{"compound": "CoVGe2", "space_group": "P4/nmm", "system": "(001) in-plane biaxial strain of +1%, no out-of-plane cell relaxation", "method": "MS1", "density of states within about 0.2 eV of the Fermi level [states/eV per atom]": 0.664}
{"compound": "Zn2Au2Sr", "space_group": "P4/nmm", "system": "cell parameters taken from SrAu2Al2", "method": "HSE06", "density of states within about 0.2 eV of the Fermi level [states/eV per atom]": 0.373}
{"compound": "Sn2AgNi3Sb", "space_group": "Cm", "system": "+3% biaxial strain parallel to (100)", "method": "TASK", "density of states within about 0.2 eV of the Fermi level [states/eV per atom]": 0.407}
{"compound": "CsCl-type RhIn", "space_group": "Pm-3m", "system": "+1% biaxial strain in the (110) plane, other dimensions held", "method": "HSE06", "density of states within about 0.2 eV of the Fermi level [states/eV per atom]": 0.347, "mean Fermi velocity [10⁵ m/s]": 7.867}
{"compound": "Ni2CuCo3", "space_group": "P3m1", "method": "PBEsol", "density of states within about 0.2 eV of the Fermi level [states/eV per atom]": 1.002, "spin polarisation near the Fermi level [%]": -66.86, "largest spin moment on one atom [μB]": 1.620}
{"compound": "AlSnFe", "space_group": "I4mm", "method": "r2SCAN", "density of states within about 0.2 eV of the Fermi level [states/eV per atom]": 0.173, "mean Fermi velocity [10⁵ m/s]": 6.499, "spin polarisation near the Fermi level [%]": 95.90, "shear modulus (Hill average) [GPa]": 60.84, "Young's modulus (Hill average) [GPa]": 157.0, "elastic constant C11 [GPa]": 176.1}
{"compound": "Mo4SiC2P", "space_group": "P-6m2", "method": "r2SCAN", "density of states within about 0.2 eV of the Fermi level [states/eV per atom]": 0.602}
{"compound": "VRh", "space_group": "Cmmm", "system": "-1.5% uniaxial strain along [010]", "method": "PBEsol", "density of states within about 0.2 eV of the Fermi level [states/eV per atom]": 0.849, "mean Fermi velocity [10⁵ m/s]": 2.756, "energy relative to the unstrained cell [meV/atom]": 2.269, "uniaxial stress, positive in tension [GPa]": -3.454}
{"compound": "GaMo2C", "space_group": "P-6m2", "system": "sheared by +2.25% between the [1-100] and [11-20] axes", "method": "LAK", "remark": "doubtful: the average over energy may be far from the value at the Fermi level itself, and can even change the other way", "density of states within about 0.2 eV of the Fermi level [states/eV per atom]": 0.546}
{"compound": "La2ZnMgGe2", "space_group": "Immm", "system": "cell parameters taken from MgZnLa2Sn2", "method": "optB86b-vdW", "density of states within about 0.2 eV of the Fermi level [states/eV per atom]": 0.494}
{"compound": "Mo6WTa2", "space_group": "C2/m", "method": "r²SCAN+SOC", "density of states within about 0.2 eV of the Fermi level [states/eV per atom]": 0.455}
{"compound": "α-MoB2", "space_group": "P6/mmm", "method": "PBEsol", "density of states within about 0.2 eV of the Fermi level [states/eV per atom]": 0.483, "mean Fermi velocity [10⁵ m/s]": 6.569, "shear modulus (Hill average) [GPa]": 172.2, "Young's modulus (Hill average) [GPa]": 438.3, "elastic constant C11 [GPa]": 613.8, "elastic constant C12 [GPa]": 138.6, "experiment": "MoB2 (phase not stated): Young's modulus 569 GPa"}
{"compound": "ZnCuPdSr", "space_group": "R3m", "method": "HSE06", "density of states within about 0.2 eV of the Fermi level [states/eV per atom]": 0.349, "mean Fermi velocity [10⁵ m/s]": 7.854}
{"compound": "MgSc2Ir", "space_group": "P4/mmm", "method": "HSE12s", "density of states within about 0.2 eV of the Fermi level [states/eV per atom]": 0.353, "mean Fermi velocity [10⁵ m/s]": 6.808}
{"compound": "IrGe", "space_group": "Pnma", "system": "at p = 9 GPa", "method": "r2SCAN", "density of states within about 0.2 eV of the Fermi level [states/eV per atom]": 0.480}
{"compound": "Ni3IrGe2Si2", "space_group": "Pm", "method": "PBEsol", "density of states within about 0.2 eV of the Fermi level [states/eV per atom]": 0.285}